formula; space group; case; experiment; method; remark; result
Zr6Cu7Zn16; No. 225; -; -; r2SCAN meta-GGA; -; volume per atom 14.9 A^3/atom
Sr2Zn6Si3; P-62m; -; -; r2SCAN meta-GGA; -; volume per atom 19.2 A^3/atom
antiperovskite Li3OBr; -; -; -; r2SCAN meta-GGA; -; ΔEf -1.85 eV/atom
chalcopyrite CdSnP2; -; -; band gap 1.2 eV; r2SCAN meta-GGA; -; calculated band gap 0.78 eV
MgCdZn2O4; Pc; temperature: 900, bands: hse06, carriers: electrons, doping: 19; -; strained cells' levels (r2SCAN, without spin-orbit coupling); -; deformation potential constant E1 for electrons 2.4 eV
Li5BiS4; No. 71; -; -; perturbation theory (r2SCAN); -; electronic dielectric constant supplied to AMSET 5.4
Li2Sn2S3; No. 12; -; -; r2SCAN meta-GGA; -; bulk modulus B0 28 GPa
RaCu(AsO4)F; No. 19; -; -; r2SCAN+U; the magnetic order is undecided; "maximum atomic magnetic moment μ_max 0.75 Bohr magnetons; Js 0.10 T; ferromagnetic stabilization energy relative to the lowest competing magnetic order 0.0 meV per magnetic atom"